* non-crystalline AlOF, ligand transfer F* + Sn(acac)2 → acac* + SnF(acac), which hands acac to a top Al atom (originally bonded to 4 F and 2 O), 1.39 nm² cell: ωB97M-V//r2SCAN+rVV10 (remark: r2SCAN+rVV10 missed its lab check on barriers; a lower path may exist; one site of one small amorphous model; the product has a lower form; the saddle covers only part of the step; the saddle may be that of another motion; the starting site has a lower form) overall barrier including desorption (largest rise from any state to a later one) 3.11 eV
* non-crystalline In–Ga–Zn oxide with [In]:[Ga]:[Zn] = 4:1:1, O atom (bonded to 3 In; 3.09 Å from the defect) at an O vacancy holding one H (charge +1; as H on metal; the missing O was bonded to 3 In and 1 Zn; nearest metals Zn at 1.9 Å, In at 2.1 Å, In at 2.2 Å, In at 2.4 Å and In at 3.6 Å): LAK on r2SCAN geometries (remark: such values missed their lab check; a learned potential made the glass) ¹⁷O quadrupole coupling constant (C_Q) 4.55 MHz
* non-crystalline LaAlO3, reaction La-O + H2O → La-OH + H-O of one molecule with one La-O bond, at one 2.67 Å bond picked as typical, with the attacked La bonded to 7 O, and the leaving O to 1 Al and 3 La at angles of 100°, 102° and 103° to the bond: r2SCAN+rVV10 (remark: this method missed its lab check on reaction energies; a learned potential made the glass; other bonds change too; the search is unsure in glasses with a metal; the molecule falls apart with no barrier; includes a lasting rearrangement of the glass) Gibbs free energy of reaction at 25 °C with each gas at 1 bar 0.25 eV, Gibbs free energy of reaction at 400 °C with each gas at 1 bar 0.93 eV, Gibbs free energy of reaction at 900 °C with each gas at 1 bar 1.81 eV
* CH3C(C)CHC(CH3)CHO(a) → CH3C(C)CC(CH3)CHO(a) + H(a) on the Ru(10-11) facet: rev-vdW-DF2 d(C–H) at the transition state for the bond being cleaved 1.50 angstrom, imaginary frequency of the transition state (magnitude, rigid slab) 867 cm^-1, net QTAIM charge on the adsorbate in the transition state -1.35 e, ΔZPE‡ (forward) -0.12 eV
* supported Cu_4 cluster on bare RuO2(110), lowest heaped or upright form: DFT (PBEsol) (remark: the slab's magnetism may be an artefact) minimum Cu-Cu interatomic distance in the cluster 2.29 angstrom, minimum distance to surface O atoms 1.85 angstrom, qB(cluster) 1.22 e, cluster net spin magnetic moment from Hirshfeld analysis 0.0 Bohr magnetons, E_adh (vs. isolated cluster at its as-adsorbed geometry, positive if bound) 6.35 eV
* the reaction CH2CH2I* → CH2CHI* + H* on Mo(110): rev-vdW-DF2 (remark: this method missed its lab check; the path may rise further; only an estimate, as no saddle converged; a reactant or product has no intact minimum) activation barrier relative to the adsorbed reactant 0.12 eV
* HF attack on a Sc(OH)2(H2O)-OSc(OH)2(H2O) cluster representing Sc2O3 with Sc–O bond rupture in aqueous medium, 3 further explicit waters, etchant at 1 mol/L, a path on which the metal first binds the new group: PBE0-D3(BJ)/SMD//B3LYP-D4 (remark: this method missed its lab check; includes the metal's uptake of water; the metal may hold too few waters; forms with a further bridge, which can be much lower, were left out) Gibbs free energy of the product complex relative to the separated reactants at 25 °C -76.6 kJ/mol
* 2H-MoSe2 (monolayer, free-standing), defect: OH_Se: r2SCAN+rVV10+SOC (remark: depends on the cell's size; such values missed their lab check) acceptor level (0/-1) above Ev 1.65 eV, acceptor level (0/-1) below Ec -0.18 eV, vacuum-referenced (0/-1) charge transition level -3.83 eV